Calculated properties

PdPt2NiGe2 in P3m1, (11-20) surface, 4.0 Å film / HISS / vacuum work function 4.9 eV
Ti2TaAl9 in C2/m, (100) surface, 6.8 Å film / r²SCAN / vacuum work function 4.4 eV
Zr4CuAs in P4/mcc, (101) surface plane, 6.2 Å thick film / DFT-LDA / vacuum work function 3.3 eV
Hf2GaC in R-3m, (11-20) surface, 6.5 Å film / GGA-PBEsol / vacuum work function 3.4 eV
CaMg4Ag2 in P42/mnm, (001) surface plane, 6.8 Å thick film / DFT-LDA / vacuum work function 3.2 eV
CaPdMnGe2 in I-4m2, (100) surface plane, 4.1 Å thick film / r²SCAN / vacuum work function 3.5 eV
BaPdAgZn in R3m, (11-20) surface, 11.2 Å film / HSE / vacuum work function 3.0 eV
InNiBi in F-43m, (110) surface, 6.7 Å film / optPBE-vdW / vacuum work function 4.5 eV
ZrCuSn in Pnma, (010) surface plane, 4.3 Å thick film / DFT-LDA / vacuum work function 4.3 eV
CaMgNi2In4 in Amm2, (010) surface plane, 8.4 Å thick film / r2SCAN+rVV10 / vacuum work function 3.9 eV
CrMoAs2 in Pmc21, (010) surface plane, 18.7 Å thick film / HSE / vacuum work function 3.2 eV
HfNi2Te3 in C2/m, (001) surface plane, 21.3 Å thick film / GGA-PBEsol / vacuum work function 4.6 eV